Computed values

compound; space group; case; functional; refractive index at 589 nm, if that lies below the direct gap; birefringence at 589 nm, if that lies below the direct gap
CsTlO; C2/m; gap: HSE06, wavelength: 589, thickness: 500; r²SCAN with independent particles and HSE06's gap, at 589 nm; 2.34; 0.059
BaSn3O4; P-62c, #190; gap: G0W0, wavelength: 589, thickness: 500; r²SCAN+rVV10 with independent particles and G0W0's gap, at 589 nm; 2.40; 0.078
orthorhombic Y2TiO5; Pnma, #62; gap: HSE06, wavelength: 589, thickness: 500; r²SCAN with independent particles and HSE06's gap, at 589 nm; 2.00; 0.016
2H-gallium monosulfide; -; gap: HSE06, wavelength: 589, thickness: 500; r²SCAN+rVV10 with independent particles and HSE06's gap, at 589 nm; 2.63; 0.021
BaZn2O3; Immm, #71; gap: HSE06, wavelength: 589, thickness: 500; r²SCAN with independent particles and HSE06's gap, at 589 nm; 2.05; 0.011
LiTlTi4(PO4)6; R-3, #148; gap: HSE06, wavelength: 589, thickness: 500; r²SCAN with independent particles and HSE06's gap, at 589 nm; 1.94; 0.044
Ruddlesden–Popper Sr3Ti2O7; I4/mmm; gap: HSE06, wavelength: 589, thickness: 500; r²SCAN with independent particles and HSE06's gap, at 589 nm; 2.18; 0.028
Ba2Si5N8; Pmn2_1, #31; gap: HSE06, wavelength: 589, thickness: 500; r²SCAN with independent particles and HSE06's gap, at 589 nm; 2.14; 0.017
manganese metagermanate ilmenite; -; gap: HSE06, wavelength: 589, thickness: 500; r²SCAN with independent particles and HSE06's gap, at 589 nm; 1.98; 0.021
KYSiS4; P2_1, #4; gap: HSE06, wavelength: 589, thickness: 500; r²SCAN with independent particles and HSE06's gap, at 589 nm; 2.19; 0.098
strontium indium oxide; Pnma, #62; gap: HSE06, wavelength: 589, thickness: 500; r²SCAN with independent particles and HSE06's gap, at 589 nm; 2.02; 0.032
cassiterite (tin(IV) oxide); -; gap: G0W0, wavelength: 589, thickness: 500; r²SCAN with independent particles and G0W0's gap, at 589 nm; 1.94; 0.075